Simulation summary

Compound; Case; Theory; Remark; Result
amorphous SiO2 with 4.1 OH per nm²; "bis(cyclopentadienyl)ruthenium adsorbed on a full inhibitor layer of bis(dimethylamino)dimethylsilane (bound by SiMe2(NMe2)2 + H* → SiC4H12N* + C2H7N; 2.1 per nm²), less one molecule per cell,, 1.45 nm² cell"; transition-state theory on optB88-vdW//r2SCAN+rVV10; "not checked against measurements; one patch of a glass that a learned potential made; the reference layer relaxed to a lower form; the slab has a lower form; with estimated vibrations"; "Arrhenius E_des for intact molecular desorption at 250 °C 0.84 eV; 150 °C rate constant for desorption as the intact molecule, as log10(k/s⁻¹) 6.2; 250 °C rate constant for desorption as the intact molecule, as log10(k/s⁻¹) 8.2; 350 °C rate constant for desorption as the intact molecule, as log10(k/s⁻¹) 9.5"
CsCl-type RhAl(110) with surface roughness modeled by 0.5 monolayer of host atoms added at random lattice positions; average of 2 samples, 100 Å² surface supercell; PBEsol + Boltzmann transport; "the same calculation in r2SCAN missed its lab check on pure metals; a wider cell would probably scatter more"; "surface diffuseness 1 − p (0 = fully specular) 0.569; surface-scattering contribution to the resistivity–thickness product per surface, thick-film limit, averaged over current directions 15.75 μΩ cm nm; (ρ − ρ_bulk)·d per surface of a thick film, current parallel to [001] 22.08 μΩ cm nm; (ρ − ρ_bulk)·d per surface of a thick film, current parallel to [1-10] 9.45 μΩ cm nm"